First-principles data

r2SCAN+rVV10 predicts that the reaction O-H* + HfCl4 → O-HfCl3* + HCl (first ligand exchange) on hydroxylated monoclinic ZrO2(-111) with 4.5 bridging OH/nm² (1.33 nm² cell) (remark: not checked against measurements; a more strongly bound state lies off this path) has an E_ads before reaction (negative = bound) of -3.19 eV.
rev-vdW-DF2//r2SCAN+rVV10 predicts that the etch step (*N)2TiF2 + H2O(g) → (*N)TiF2(OH) + *NH (H2O breaking the Ti-N back bond; once the site has reacted with 1 HF; Ti in place of the reacting Si atom; the site also has a dative bond to *NH2) on β-phase Si3N4 (0001) surface functionalized with NH2 at 6.0 groups/nm² and NH at 6.0 groups/nm² (1.50 nm² cell) (remark: not checked against measurements) has an adsorption energy E_ads before reaction (negative = exothermic) of -0.50 eV and an E_rxn (product minus isolated reactants) of -0.18 eV.
RPBE//r2SCAN+rVV10 predicts that the etch step HBr(g) → Br (on 1 Ga) + H (on 1 O) (HBr splitting its H-Br bond, starting over Ga and O) on fluorinated β-Ga2O3(010), with 2.9 terminal F and 8.7 bridging F per nm² (1.37 nm² cell) (remark: not checked against measurements; the surface is metastable, as it has a lower form) has an adsorption energy E_ads before reaction (negative = exothermic) of -0.02 eV, an E_rxn (product minus isolated reactants) of 0.00 eV and an energy of the same dissociation (from the separated reactants to its lowest product found, which may be bonded otherwise than in the equation) of -0.45 eV.
ωB97M-V//r2SCAN+rVV10 gives the ligand transfer F* + In(CH3)3 → CH3* + InF(CH3)2, which hands CH3 to a top Si atom (originally bonded to 3 O and 1 F) on α-cristobalite SiO2(101) with 4.9 × 10¹⁴ F atoms per cm² (1.63 nm² cell) (remark: not checked against measurements) an E_ads before reaction (negative = bound) of -0.49 eV, a reaction energy from the separated reactants to the separated products of 0.09 eV, a final-state energy before desorption, relative to the separated reactants of -0.67 eV and an E_des of the gaseous product of 0.76 eV.
r2SCAN+rVV10 gives the reaction AsH3(g) → AsH2* + H* (dissociative adsorption) at the two atoms of one dimer (bare Ge and bare Ge) on otherwise H-terminated Si(001)-(2×1) (2.36 nm² cell) (remark: not checked against measurements) an E_ads before reaction (negative = bound) of -0.76 eV and an energy change on going from the separated reactants to the product of -2.03 eV.
rev-vdW-DF2//r2SCAN+rVV10 predicts that the reaction Si2Cl6(g) → SiCl3* + SiCl3* (dissociative adsorption) at the two atoms of one dimer (bare Si and bare Si) on otherwise H-terminated Si(001)-(2×1) (2.36 nm² cell) (remark: not checked against measurements) has an E_ads before reaction (negative = bound) of -0.52 eV and an energy change on going from the separated reactants to the product of -2.81 eV.
RPBE//r2SCAN+rVV10 predicts that the reaction O-H* + Si(OEt)4 → O-Si(OEt)3* + EtOH (first ligand exchange) on hydroxylated alpha-Al2O3 (0001) surface with 15.3 bridging OH groups per square nanometre (1.37 nm² cell) (remark: not checked against measurements) has an E_ads before reaction (negative = bound) of 0.36 eV, a reaction energy from separated reactants to separated products of 0.52 eV, an E_rxn at the most stable site found (separated products vs. separated reactants) of 0.40 eV, a product-complex energy relative to the separated reactants (products adsorbed, not yet desorbed) of 0.54 eV and a product desorption energy of -0.01 eV.
r2SCAN+rVV10 gives the reaction SiCl4(g) → SiCl3* + Cl* (dissociative adsorption; SiCl3 goes to the Si atom and Cl to the C atom) at an atom of a step's edge and a top atom bonded to it (bare C and bare Si) on otherwise H-terminated 4H-SiC(0001) with bilayer steps (2.62 nm² cell) (remark: not checked against measurements) an E_ads before reaction (negative = bound) of -0.53 eV and an energy change on going from the separated reactants to the product of -0.85 eV.
RPBE//r2SCAN+rVV10 gives the reaction WF6 → WF5* + F* (dissociative adsorption) on bare Ru(0001) surface (1.01 nm² cell) (remark: not checked against measurements) an E_ads before reaction (negative = bound) of 0.94 eV, an energy change on going from the separated reactants to the product of 0.89 eV and an energy of reaction from isolated reactants to product, at the best site identified of 0.73 eV.
r2SCAN+rVV10 gives the etch step HF(g) → F (on 1 In) + H (on 1 As) (HF splitting its H-F bond, starting over In and As) on pristine In0.5Ga0.5As(110) (1.46 nm² cell) (remark: not checked against measurements; the alloy is an ordered stand-in) an adsorption energy E_ads before reaction (negative = exothermic) of -0.63 eV, an E_rxn (product minus isolated reactants) of -0.54 eV and an energy of the same dissociation (from the separated reactants to its lowest product found, which may be bonded otherwise than in the equation) of -0.67 eV.
ωB97M-V//r2SCAN+rVV10 gives the reaction O-H* + Ti(OiPr)4 → O-Ti(OiPr)3* + iPrOH (first ligand exchange) on bixbyite-structure In2O3(111) surface hydroxylated with 3.4 bridge-bonded OH per nm² (1.78 nm² cell) (remark: not checked against measurements) an E_ads before reaction (negative = bound) of -2.45 eV, a reaction energy from separated reactants to separated products of -1.49 eV, an E_rxn at the most stable site found (separated products vs. separated reactants) of -1.90 eV, a product-complex energy relative to the separated reactants (products adsorbed, not yet desorbed) of -2.98 eV and a product desorption energy of 1.49 eV.
r2SCAN+rVV10 predicts that the etch step *AlF + *NH + HF(g) → *AlF-F + *NH-H (HF splitting its H-F bond over AlF and NH) on AlN(10-10) surface passivated with one fluorine atom on every top-layer aluminum and one hydrogen atom on every top-layer nitrogen (0.93 nm² cell) (remark: not checked against measurements) has an adsorption energy E_ads before reaction (negative = exothermic) of -0.57 eV and an E_rxn (product minus isolated reactants) of 0.85 eV.
ωB97M-V//r2SCAN+rVV10 predicts that the reaction MoCl5 → MoCl4* + Cl* (dissociative adsorption) on clean monoclinic HfO2(-111) (1.31 nm² cell) (remark: not checked against measurements) has an E_ads before reaction (negative = bound) of -3.83 eV and an energy change on going from the separated reactants to the product of -4.11 eV.
HSE06-D3(BJ)//r2SCAN+rVV10 gives the reaction GaH(g) + H* → GaH2* (insertion in a surface bond) at a surface Ga atom on GaN (0001) face covered with adsorbed hydrogen (H on three top atoms in four, 1.05 nm² cell) (remark: not checked against measurements) an E_ads before reaction (negative = bound) of -2.69 eV and an energy change on going from the separated reactants to the product of -2.50 eV.
rev-vdW-DF2//r2SCAN+rVV10 gives the reaction AsH3(g) → AsH2* + H* (dissociative adsorption) at the two atoms of one dimer (bare Si and bare Si) on clean Si(001)-(2×1) with one P substituted at the closest like top-layer site that is not bonded to the reaction site (2.36 nm² cell) (remark: not checked against measurements; the adsorbed state is at another site) an E_ads before reaction (negative = bound) of -0.87 eV.
rev-vdW-DF2//r2SCAN+rVV10 predicts that the etch step CCl4(g) → CCl3 (on 1 Ge) + Cl (on 1 Ge) (CCl4 breaking its C-Cl bond) on clean p(2×2)-reconstructed Ge(100) surface with buckled dimers (1.28 nm² cell) (remark: not checked against measurements) has an E_ads before reaction (negative = bound) of -0.41 eV and an energy change from the separated reactants to the product of -2.52 eV.